Calculated properties

Calculations on wurtzite Zn0.67Mg0.33O with Zr on 4.17% of the cation sites and compensating vacancies on 4.17% of the cation sites (stress-free, one quasi-random Zn28Mg16Zr2O48 cell) with r2SCAN (remark: not checked against measurements) yield an electromechanical coupling kt² of 16.7 %.
Calculations on wurtzite ZnO co-doped with Li (8.33% of cation sites) and Al (8.33% of cation sites) (stress-free, Zn40Li4Al4O48 SQS supercell, one configuration) with r2SCAN (remark: not checked against measurements) yield an electromechanical coupling kt² of 7.7 %.
With r2SCAN, we obtain for wurtzite AlN with Zn on 16.7% of the cation sites and Hf on 16.7% of the cation sites ((0001) film at +3% biaxial strain, one quasi-random Al32Zn8Hf8N48 cell) (remark: the same calculation in r2SCAN+rVV10 missed its lab check) an electromechanical coupling kt² of 25.0 %.
Calculations on wurtzite Al0.67Sc0.33N with Gd on 2.08% of the cation sites (stress-free, one quasi-random Al31Sc16GdN48 cell) with r2SCAN+rVV10 (remark: this method missed its lab check) yield an electromechanical coupling kt² of 21.2 %.